Simulation summary

Within DFT-r2SCAN, a Ga atom (bonded to 4 O; 3.61 Å from the defect) at an O vacancy holding two H (charge 0; as two H on metals; the missing O was bonded to 1 In and 2 Ga; nearest metals Ga at 2.0 Å, In at 2.0 Å, Ga at 2.4 Å, Ga at 3.0 Å and Ga at 3.2 Å) in amorphous In-Ga-O with In:Ga = 1:5 (remark: such values missed their lab check; a learned potential made the glass; the sign means little, as η is near 1) is found to have a nuclear quadrupole coupling constant C_Q of ⁷¹Ga of 16.6 MHz and an EFG asymmetry parameter η of 0.94.
A Ga atom (bonded to 4 O; 2.77 Å from the defect) at an O vacancy with one H 2.1 Å away (charge -1; as H on metal; the missing O was bonded to 3 Ga; the metals nearest to the vacant site are Ga at 1.7 Å, In at 1.7 Å, Ga at 2.7 Å, Ga at 3.3 Å and Ga at 3.4 Å) in amorphous In-Ga-O with In:Ga = 1:1 was studied in DFT-r2SCAN (remark: such values missed their lab check; a learned potential made the glass; metals trap two of the electrons, and in HSE06 such forms are almost never as stable as charge +1; includes a lasting rearrangement of the glass), where its nuclear quadrupole coupling constant C_Q of ⁷¹Ga equals 12.9 MHz and its EFG asymmetry parameter η equals 0.79.
A Ga atom (bonded to 4 O; to 5 O without the defect; 2.04 Å from the defect) at an O vacancy holding two H (charge +2; as one H on metal and a hydroxyl; the missing O was bonded to 3 Ga; nearest metals Ga at 1.9 Å, Ga at 2.0 Å, Ga at 2.1 Å, Zn at 3.0 Å and Ga at 3.1 Å) in amorphous Ga-Zn-O with Ga:Zn = 5:1 was studied in LAK on r2SCAN geometries (remark: such values missed their lab check; a learned potential made the glass), where its nuclear quadrupole coupling constant C_Q of ⁷¹Ga equals -21.7 MHz.
Within LAK on r2SCAN geometries, a Ga atom (bonded to 5 O at 1.86 to 2.15 Å) in amorphous Ga2O3 (defect-free, quenched sample 6) (remark: such values missed their lab check; a learned potential made the glass) is found to have a nuclear quadrupole coupling constant C_Q of ⁷¹Ga of -20.9 MHz.